Simulation summary

Q: What does DFT-PBEsol give for Ba2CaMgCd2P2As2 (Cm, No. 8)?
A: The hole mass (harmonic mean over directions) is 0.256 m_e.